MS-PBEl run on Nb4VRu3 (Cmmm) (remark: doubtful: it includes the strain energy of another functional's geometry) finished: ΔE_mix vs. Cmmm V5Ru3 and Cmmm Nb5Ru3 = 8.140 meV/atom